First-principles data

wurtzite GaN (P63mc), Fe on Ga's site next to a vacancy of N, charge +1, spin 5/2, about Cs symmetry, nucleus: Ga with 4 N at 1.94 to 1.97 Å, 3.18 Å from the atom with the most spin, mean of 2 alike by DD-PBE0 on HSE06 geometries (remark: the isotropic part lacks core polarization) → A_iso(⁶⁹Ga) 8.67 MHz, axial hyperfine coupling constant b of ⁶⁹Ga (with A∥ = a + 2b) 1.18 MHz
hydroxylated α-Al2O3(0001), with 15.3 bridging OH per nm², reaction O-H* + InMe3 → O-InMe2* + CH4 (first ligand exchange), 1.37 nm² cell by RPBE//r²SCAN+rVV10 (remark: not checked against measurements) → adsorption energy prior to reaction, negative for binding 0.03 eV, energy of the separated products relative to the separated reactants -0.64 eV, overall reaction energy at the best site found, separated reactants to separated products -0.70 eV, pre-desorption reaction energy, from separated reactants to adsorbed products -0.49 eV, energy required to desorb the gaseous product -0.15 eV
antipolar Pbca phase of Hf₀.₅Zr₀.₅O₂ with 6.25% cation-site Sc and 3.12% anion-site F substitution, unstressed, disorder represented by a single Hf₁₅Zr₁₅Sc₂O₆₂F₂ quasirandom cell by HSE06 on r²SCAN+rVV10 geometries (remark: not checked against measurements) → computed band gap (counting any defect levels) 5.66 eV
reaction Ir(EtCp)* → Ir(cyclo[C(CHCH3)CHCHCHCH])* + H* on Ir(111) by harmonic transition-state theory on rev-vdW-DF2 (remark: this method missed its lab check on barriers) → log10(k_f/s⁻¹) at 200 °C 5.8, log10(k_f/s⁻¹) at 300 °C 7.0, log10(k_f/s⁻¹) at 400 °C 7.9, base-10 logarithm of the per-site reverse rate constant in s⁻¹ at 300 °C and unit coverages 8.2
Zn and Ti co-doped wurtzite Al₀.₇₅Sc₀.₂₅N (8.33% and 8.33% of cation sites, respectively), no applied stress, one SQS realization with cell contents Al₂₈Sc₁₂Ti₄Zn₄N₄₈, uniformly poled (one domain) by DFT-PBEsol (remark: the same calculation in r2SCAN+rVV10 missed its lab check) → d33 26.2 pm/V, d31 -9.5 pm/V, d15 -2.7 pm/V, effective d33,f of a film clamped by its substrate, along c 13.41 pm/V
monoclinic HfO₂, substitutional iridium on the hafnium site (Ir_Hf), total magnetic moment 0 μB for q = +1 and 1 μB for q = 0 by DFT (r2SCAN) (remark: the spin is unsure) → generalized coordinate change ΔQ, charge states +1/0 3.53 amu^½ Å, largest atom displacement on changing charge state, +1/0 0.35 angstrom
a shorted capacitor of tetragonal (P4mm) BaTiO3 (001) between Ru-ended RuAl(001) electrodes, 17 cation planes thick, ending in TiO2, CsCl-type RuAl strained to fit the film, abrupt single-domain model by RPBE on r²SCAN+rVV10 geometries (remark: the same calculation in r2SCAN+rVV10 missed its lab check; the electrode is strained by up to 5.9%; carriers spilled into the film in r2SCAN+rVV10, so barriers and fields reflect a pinned band edge, not the interface; includes any change in the interface's bonding) → n-type SBH difference between polarization states (away from minus toward the electrode) 0.64 eV
amorphous SiO2 with 4.1 OH per nm², Mo(CO)6 adsorbed on a full inhibitor layer of bis(dimethylamino)dimethylsilane (bound by SiMe2(NMe2)2 + H* → SiC4H12N* + C2H7N; 2.1 per nm²), less one molecule per cell,, 1.45 nm² cell by transition-state theory on rev-vdW-DF2//r²SCAN+rVV10 (remark: not checked against measurements; one patch of a glass that a learned potential made; the reference layer relaxed to a lower form; the slab has a lower form; with estimated vibrations) → Arrhenius E_a for molecular desorption at 250 °C 0.38 eV, log10 of the molecular desorption rate constant in s⁻¹ at 150 °C 11.8, log10 of the molecular desorption rate constant in s⁻¹ at 250 °C 12.7
tetragonal (P42/nmc) HfO2 with Mg on 6.25% of the cation sites and Ta on 12.5% of the cation sites, stress-free, one quasi-random Hf26Ta4Mg2O64 cell by r²SCAN+rVV10 (remark: the tetragonal cell is distorted, and is tetragonal only on average) → ⟨Z*⟩ of Ta 6.20 e, ⟨Z*⟩ of Hf 5.24 e, ⟨Z*⟩ of Mg 2.32 e, ⟨Z*⟩ of O -2.59 e
dissociative electron attachment to gas-phase Si(CF₃)₂ forming CF₃⁻ and Si(CF₃) by ωB97M-V//ωB97X-D3(BJ) (remark: not checked against measurements) → 0 K thermochemical threshold energy 1.25 eV
dissociation of adsorbed SiI₃N(CH₃)₂ into adsorbed N(CH₃)₂ and SiI₃ on the Si-terminated (112) surface of tetragonal MoSi₂ by RPBE//rev-vdW-DF2 (remark: only an estimate, as no saddle converged; further bonds break past the saddle; the reactant is unbound in this method, so this means little) → activation energy from the adsorbed reactant 0.56 eV
reactant complex of the gas-phase abstraction CuI + H → Cu + HI, total electron spin 1/2 by PBE0-D3(BJ)//ωB97X-D3(BJ) (remark: not checked against measurements) → enthalpy relative to the separated reactants at 298 K -121.5 kJ mol⁻¹
gas-phase ion-pair formation e⁻ + Mo(CO)2(CNMe) → Mo(CO)(CNMe)⁻ + CO⁺ + e⁻, CNMe: methyl isocyanide by PBE0-D3(BJ)//ωB97X-D3(BJ) (remark: not checked against measurements) → 0 K thermochemical threshold energy 15.55 eV
O at an interstitial site in amorphous In-Ga-Zn oxide (In:Ga:Zn = 3:2:1 at. ratio), charge -2, as an oxide ion, with O bonded to Ga at 1.86 Å, In at 2.03 Å, In at 2.11 Å by DFT (r2SCAN) (remark: a learned potential made the glass) → highest harmonic vibrational frequency of the defect atoms (host fixed) 697 cm⁻¹, Bader charge on that O atom -1.29 e
Al-doped rutile TiO₂ with 2 Al replacing Ti and 1 O vacancy per 16 formula units, lowest-energy config. found, (100) film, ε_biaxial = +1%, SG P1, ideal rutile a, b, c axes by DFT-PBEsol (remark: the same calculation in PBEsol on the r2SCAN+rVV10 structure missed its lab check; the rutile cell can't hold a distortion that may lower it) → a-axis high-frequency permittivity ε_∞ 6.09, high-frequency relative permittivity ε_∞ in the b direction 6.22, optical-frequency dielectric constant for E ∥ c 7.42
aqueous-phase H₃O⁺-promoted hydrolysis of the Si–O linkage in Si(OCH₂CH₃)₃-OCH₂CH₃, 3 additional explicit water molecules, 1 M etchant, associative mechanism by ωB97M-V/SMD//B3LYP-D4 (remark: this method missed its lab check; probably too high, as the hydronium must stay beside the bond) → gas-phase electronic contribution to ΔG‡ at 25 °C -69.0 kJ mol⁻¹, implicit-solvent correction to the activation free energy at 25 °C 74.0 kJ mol⁻¹, ZPE part of the Gibbs barrier (25 °C) 13.7 kJ mol⁻¹, thermal enthalpy component of the free energy barrier at 25 °C -3.5 kJ mol⁻¹, −TΔS contribution to ΔG‡ at 25 °C 63.4 kJ mol⁻¹
gas-phase reaction MgCl(NMe2) → MgCl + NMe2 by a collision-limit estimate on ωB97M(2)//PBE0-D3(BJ) (remark: not checked against measurements) → upper limit of log10 k∞ (k∞ in s⁻¹) at 200 °C -11.5, upper limit of log10 k∞ (k∞ in s⁻¹) at 300 °C -6.3, upper limit of log10 k∞ (k∞ in s⁻¹) at 400 °C -2.7
vacant O site near the boundary between Al₂O₃ and GaN(0001), GaN(000-1)/a-Al₂O₃, N face, interface 2, 3.2 Å into a-Al₂O₃, site coordinated by 3 Al by hybrid DFT (HSE06) (remark: one site in one model; shallow levels aren't counted; includes a wider rearrangement of the stack; a lower structure may be missing) → thermodynamically stable charge state for E_F at the GaN valence band maximum 2 e, q(E_F = E_CBM), GaN 0.00 e
unimolecular decomposition of GeH₂I₂(g) to GeH₂I(g) and I(g) by ωB97M-V//ωB97X-D3(BJ) (remark: not checked against measurements) → bond dissociation energy at 0 K 2.61 eV
low-density a-InGaZnO₄ model with ρ = 5.53 g·cm⁻³, O atom (neighbours Ga at 1.83 Å (which has 3 O), In at 2.18 Å (5 O), In at 2.19 Å (5 O); 2.8 Å from the defect) at an O vacancy holding one H (charge 0; as H on metal; the missing O was bonded to 1 In and 2 Ga; nearest metals Ga at 1.6 Å, In at 2.1 Å, Ga at 2.4 Å, In at 3.5 Å and Zn at 3.5 Å) by DFT (r2SCAN) (remark: a learned potential made the glass; this form is never the stable one in HSE06) → N_s↑ − N_s↓ in the atom's PAW sphere 0.010 electrons, α minus β p-electron population in the atom's PAW sphere 0.145 electrons
In-Ga-O in the amorphous phase (In:Ga at. ratio 1:1), O atom (neighbours Ga at 1.84 Å (which has 4 O), Ga at 2.01 Å (5 O), In at 2.08 Å (6 O); 2.77 Å from the defect) at an O vacancy (charge +2; the missing O was bonded to 2 In and 1 Ga; nearest metals In at 2.1 Å, In at 2.4 Å, Ga at 2.6 Å, Ga at 3.6 Å and In at 3.7 Å) by LAK ΔSCF on r²SCAN geometries (remark: not checked against measurements; a learned potential made the glass; includes a lasting rearrangement of the glass; without the cell's charged background, about 0.2 eV higher per unit of positive charge) → O 1s chemical shift in binding energy, referenced to the average of all O sites in the defect-free film -0.62 eV
amorphous SiCN:H with a hydrogen content of 39 at.% (simulation cell Si₃₆N₂₂C₂₈H₅₄), reaction Si-C + CH3OH → Si-OCH3 + H-C of one molecule with one Si-C bond, TS at a single typical site (before reaction: bond length 1.89 Å, Si under attack with 3 N and 1 C neighbors, departing C with 2 H and 2 Si at 107°, 110° and 115° to the bond) by r²SCAN+rVV10 (remark: the glass is a bond-switching model) → ν_imag (rest of the glass frozen) 1164 cm⁻¹, Si–C distance for the scissile bond (attacked to departing atom) 2.31 angstrom, Si···O separation of the attacked centre and the guest molecule's O 1.90 angstrom, interatomic distance between the reacting molecule's O and the migrating H 1.21 angstrom, leaving C–transferred H separation 1.34 angstrom
free pair of neutral fluorine and ruthenium atoms, lowest state found, E(AB) − E(A) − E(B) by scalar-relativistic CCSD(T) (remark: not checked against measurements) → two-body interaction energy at 0.3 Å separation 3036.3 eV, two-body interaction energy at 0.35 Å separation 2067.2 eV, two-body interaction energy at 0.4 Å separation 1466.5 eV, two-body interaction energy at 0.45 Å separation 1071.6 eV, two-body interaction energy at 0.5 Å separation 790.9 eV, two-body interaction energy at 0.6 Å separation 425.4 eV
HF-dosed hydroxylated m-ZrO₂(-111), 4.5 bridging OH/nm² before dosing and 3.0 HF/nm² adsorbed, surface unit cell of 1.33 nm² by RPBE//r²SCAN+rVV10 (remark: a rebuilt layer, which a real surface needn't reach) → ΔV_vac relative to the unmodified surface, referenced to the bulk-like potential in the slab interior 0.54 eV